First-principles data

formula & symmetry & system & theory & remark & result \\
\hline
ZnCN2 & I-42d & Al_Zn & r²SCAN with HSE06 band edges & further charges may be stable & (0/+1) level relative to the valence band maximum 3.54 eV; (0/+1) level's depth below the conduction band minimum 1.36 eV; (-3/-1) level relative to the valence band maximum 4.85 eV; (-3/-1) level's depth below the conduction band minimum 0.05 eV \\
Sr7Ru4O19 & C2/m & (001) slab, outermost layer Sr, subsurface O & DFT-r2SCAN & - & surface energy γ 0.76 J/m² \\
åkermanite-type Ba2CoGe2O7 & - & (110) slab, outermost layer Ba, subsurface 2 O, from the bulk band edges & r²SCAN+U & - & IP 3.90 eV \\
GaGeTe & R-3m & O on Te's site, in the growth that favours it most & r²SCAN+rVV10 with HSE06 band edges & - & defect formation energy of the 0 charge state for EF at the valence band edge 1.27 eV; defect formation energy of the -1 charge state for EF at the valence band edge 2.38 eV; defect formation energy of the -2 charge state for EF at the valence band edge 3.23 eV \\
WO3 & P-421m & Li_i, at the defect's most favorable μ limit & r²SCAN with HSE06 band edges & The perfect crystal gains by a distortion that a defect or a carrier set off in another calculation, so it is probably unstable at 0 K, and these numbers are for the undistorted form & defect formation energy of the +1 charge state for EF at the valence band edge -2.29 eV; defect formation energy of the 0 charge state for EF at the valence band edge 0.17 eV \\
TmAcWO6 & P312 & Tm on Ac's site & r²SCAN with HSE06 band edges & - & 0–0 transition energy for electron capture starting from charge state +1 3.58 eV; relaxation energy for electron capture in charge state +1 1.51 eV; mean phonon energy Eph for capture of an electron by the +1 charge state 40 meV; S (Huang–Rhys, lower bound) for e⁻ capture at q = +1 37.8; classical CC-diagram barrier to nonradiative electron trapping by a defect of charge +1 0.71 eV; PL band maximum ħω_max for radiative capture of a CBM electron in charge state +1 2.07 eV \\
Gd2Si2O7 & P21/c & neutral Va_O, in the oxygen-rich limit, 4e position at fractional coordinates 0.41, 0.72, 0.47 & DFT-r2SCAN & - & defect formation enthalpy ΔHf 5.70 eV \\
Ag2Al2TeS3 & C2 & (110) surface, ending in Ag over S, from the bulk band edges & DFT-HSE06 & - & E_vac − E_CBM 3.83 eV \\